Simulation summary

r²SCAN predicts that HfAuB (#63) has a Re εr at 633 nm wavelength of 6.1 and an ε2 at 633 nm of 20.
r²SCAN gives Cu3O3F (#2) a dNN(Cu–O) of 1.82 Å and a dNN(Cu–F) of 1.94 Å.
r2SCAN + SOC predicts that Ca3AsP (P21/c) has a valence-band spin splitting of 0.00 meV, a k-linear spin-splitting coefficient of the valence band of 0.00 eV Å, a spin-splitting energy ΔE (CB) of 0.00 meV and a spin-splitting coefficient α for conduction electrons of 0.00 eV Å.
r²SCAN predicts that Rb4P2O7 (P63/mmc) has an ab-plane hole mass of 3.5 m0.